{"compound": "hydroxylated α-cristobalite SiO2(101) with 4.9 single silanols per nm²", "system": "etch step (*O)3SiH + H2O(g) → (*O)2SiH(OH) + *OH (H2O breaking the Si-O back bond), 1.63 nm² slab cell", "method": "HSE06-D3(BJ)//r2SCAN+rVV10", "remark": "r2SCAN+rVV10 missed its lab check on barriers", "reaction barrier with respect to the adsorbed reactant [eV]": 1.89, "TS energy relative to separated reactants [eV]": 1.24, "reverse barrier [eV]": 0.79}
{"compound": "Si(110), with one H on each top Si atom", "system": "etch step (*Si)(*SiH)2SiF + HF(g) → (*Si)(*SiH)SiF2 + *SiH2 (HF breaking the Si-Si chain bond), 1.25 nm² cell", "method": "r2SCAN+rVV10", "remark": "this method missed its lab check on barriers", "reaction barrier measured from the adsorbed initial state [eV]": 1.81, "barrier height relative to the separated reactants [eV]": 1.51, "reverse barrier [eV]": 1.93}